Calculated properties

Task: estimate the PBEsol+SOC result for Hf4BP3 (Pm-3m).
Answer: D(E) averaged from about 0.2 eV below to about 0.2 eV above E_F 0.370 states/eV per atom

Q: What does HSE06 give for Hg2SnSiP4 (Aem2)?
A: The computed VBM–CBM gap is 0.69 eV.